First-principles data

Q: What does LDA give for WSeTe [P-6m2]?
A: The calculated band gap is 0.71 eV.

Q: What does GGA-PBE give for PtZn2 [Fm-3m]?
A: The single-crystal elastic constant C44 is 14.62 GPa, the Poisson's ratio (Voigt–Reuss–Hill average) is 0.442, the longitudinal wave velocity of the polycrystalline aggregate is 3.457 km s⁻¹, the vt (polycrystal) is 1.112 km s⁻¹ and the elastic Debye temperature θD is 144.4 K.

Task: estimate the optB86b-vdW result for Sr3SnTi2O9 [P-3m1].
Answer: calculated direct gap Eg,dir 2.768 eV

Q: What does GGA-PBE give for PtNi5 [C2/m]?
A: The magnetization M is 0.61 μB per atom.

Q: What does r2SCAN+D3(BJ) give for ScInN2 [Pmn21] (+0.8% uniaxial strain along [001])?
A: The min. optical phonon freq. at Γ (imag. as negative) is 98.13 1/cm, the average ε∞ is 6.335 and the long-wavelength index of refraction (isotropic average) is 2.517.

Task: estimate the GGA-PBEsol result for Ta2O5 [Cmmm] (+2% (100) biaxial strain, out-of-plane dimension fixed).
Answer: strain-induced change in total energy 18.73 meV per atom and mean biaxial stress (tension positive) 10.78 GPa

Q: What does PBE+D3(BJ) give for BiSb3Te6 [R-3m]?
A: The energy per atom referenced to the Pm atomic arrangement is 0.067 meV per atom.

Task: estimate the GGA-PBEsol result for alpha-MoSi2 (+1.6% strain applied along the [110] axis).
Answer: density of states within about 0.2 eV of the Fermi energy 0.082 states/eV per atom, strain-induced change in total energy 4.670 meV per atom and longitudinal stress in uniaxial tension (+) or compression (−) 6.886 GPa

Task: estimate the HSE03 result for Cd2Zn3S5 [R3m].
Answer: calculated direct gap Eg,dir 2.389 eV

Q: What does GFN1-xTB (tight binding) give for Co3NiGeSi3 [R3]?
A: The volume is 11.7 Å³/atom.

Task: estimate the GGA-PBE result for CsSrBr3 [P1] (under 1 GPa).
Answer: lattice parameter along the a axis 5.921 angstrom, unit-cell parameter b 5.922 angstrom, lattice parameter c 5.922 angstrom, crystal density 3.681 g cm⁻³, ⟨dNN⟩ 3.192 angstrom and minimum first-shell distance around Sr 2.958 angstrom

Q: What does GGA-PBE give for Mg2Zn2S3Se [Amm2] (biaxial ε∥ = -2%, (100) plane)?
A: The conduction-band effective mass is 0.20 mₑ.